r²SCAN gives ZnCdO2 [Pmn2_1, orthorhombic] a hole effective mass along b of 1.3 mₑ, a hole effective mass along the c axis of 1.7 mₑ and an a-axis hole mass m_h,a of 2.2 mₑ. r²SCAN gives RhBaF5 [P2_12_12_1, orthorhombic] an a-axis hole mass m_h,a of 30 mₑ and a hole effective mass along the c axis of 50 mₑ. r2SCAN+U+rVV10 predicts that VRb2I2Cl4 [I4/mmm, tetragonal] has a valence-band hole effective mass within the ab plane of 2.4 mₑ and a hole effective mass along the c axis of 0.86 mₑ. r²SCAN predicts that Rb4B9Se9 [P-1, triclinic] has a hole mass 5° off [10−1] of 0.96 mₑ, a hole mass 8° off [111] of 2.4 mₑ and a hole mass 10° off [1−11] of 4.9 mₑ. r²SCAN predicts that W2AgYO8 [P2/c, monoclinic] has a hole effective mass m_h* at 8° from [001] of 1.6 mₑ, a m_h* (8° from a*) of 3.2 mₑ and a hole effective mass along b of 11 mₑ. r2SCAN+rVV10 gives C4H12Cu3N20 [P-1, triclinic] a hole effective mass at 3° from the a axis of 5.8 mₑ and a hole mass 16° off [111] of 49 mₑ. r2SCAN+rVV10 predicts that ThBaNa2Te4 [P2/m, monoclinic] has a hole mass 3° off [101] of 0.60 mₑ, a hole effective mass along b of 1.7 mₑ and a m_h* along [10−1] of 6.3 mₑ. r²SCAN gives Cu2La2O5 [C2/m, monoclinic] a hole effective mass along b of 0.41 mₑ and a hole effective mass at 12° from the a axis of 9.2 mₑ. r²SCAN gives Ru2Cu3LiO6 [C2/m, monoclinic] a hole effective mass along b of 3.4 mₑ, a hole effective mass at 2° from the a axis of 5.5 mₑ and a hole effective mass at 2° from the c* axis of 9.8 mₑ. r²SCAN predicts that LiCd4Ge5O15H [P-1, triclinic] has a hole effective mass at 13° from the c* axis of 6.4 mₑ, a hole mass 18° off [110] of 10 mₑ and a hole mass 13° off [1−10] of 18 mₑ. r²SCAN predicts that neodymium oxytelluride [I4/mmm, tetragonal] has a valence-band hole effective mass within the ab plane of 0.37 mₑ and a hole effective mass along the c axis of 2.8 mₑ. r²SCAN predicts that NaBa3IrO6 [R-3c] has a valence-band hole effective mass within the ab plane of 24 mₑ and a hole effective mass along the c axis of 36 mₑ. r²SCAN predicts that NaAlGe2O6 [C2/c] has a hole effective mass at 4° from the a axis of 2.2 mₑ, a hole effective mass along b of 9.4 mₑ and a hole effective mass at 4° from the c* axis of 12 mₑ. r2SCAN+rVV10 gives Tl5Se2I [I4/mcm, tetragonal] a valence-band hole effective mass within the ab plane of 0.51 mₑ and a hole effective mass along the c axis of 0.23 mₑ. r2SCAN+U gives MgCr3O9 [Cc] a hole effective mass at 8° from the c* axis of 38 mₑ. r²SCAN gives Ba3HfSn2O9 [P-3m1] a valence-band hole effective mass within the ab plane of 2.0 mₑ and a hole effective mass along the c axis of 2.0 mₑ.